Calculated properties

When a (010) slab of BaIr2Sn2 (around 12 Å in thickness, indices relative to the ordered structure's axes, outermost Sn exchanged for Si) is calculated with HSE06, the density of states within about 0.2 eV of the Fermi level is 0.353 states/eV per atom.

When the tetragonal MgTi2Ir2(101) surface (P4/mbm) (10.9 Å thick film) is calculated with r²SCAN, the mean distance to the nearest neighbour is 2.574 Å, the distance between the film's outermost nuclei is 10.06 Å and the shortest distance between two atoms is 2.379 Å.

When the tetragonal La2YSb2(101) surface (P4/mbm) (7.7 Å thick film) is calculated with optPBE-vdW (remark: doubtful: it includes the strain energy of another functional's geometry), the surface energy is 1.17 J/m2.

We ran HSE06 on Pd on the Ni site in cubic Mo3Ni (Pm-3n) (1 out of 8) and found that its substitution energy is -0.04 eV.

When V7Mo (R-3m) is calculated with HSE12 (remark: doubtful: it relaxed to a cell whose proportions differ from the given one's by over 8%), the density of states within about 0.4 eV of the Fermi level is 0.825 states/eV per atom.

We ran DSH on Zn on the Bi site (site 3 of 4) in triclinic Bi4Ta2O11 (P-1) (1 out of 8) and found that its calculated widest gap near the Fermi level is 2.586 eV, its calculated gap between filled and empty levels is 1.607 eV, its net spin moment of the cell is 1 μB and its largest spin moment on one atom is 0.186 μB.

When cubic TiCoNiGa (F-43m) is calculated with HSE06, the calculated band gap is 0.00 eV.

When the tetragonal YMn2Ga4(101) surface (I4/mmm) (12.1 Å thick film) is calculated with PBEsol, the work function is 4.67 eV.

We ran MS-B86bl on Hg on the In site (10-fold site) in hexagonal BaRh2In9 (P6/mmm) (1 out of 18) and found that its density of states within about 0.4 eV of the Fermi level is 0.262 states/eV per atom.

We ran N12-SX on a neutral O vacancy in rhombohedral La2FeZnO6 (R-3) (supercell size: 40 atoms) (remark: doubtful: the run may have ended in a false, metastable or unconverged electronic or spin state) and found that its net spin moment of the cell is 8 μB and its largest spin moment on one atom is 3.020 μB.

We ran r²SCAN+SOC on monoclinic Au4Ag (C2/m) and found that its density of states within about 0.2 eV of the Fermi level is 0.263 states/eV per atom.

We ran LDA on Sn on the Al site (site 1 of 5) in trigonal Ga3Al5N7P (P3m1) (1 out of 15) (remark: doubtful: the moment doesn't fit the electron count, so bands are partly filled on this k-mesh) and found that its calculated gap between filled and empty levels is 0.000 eV.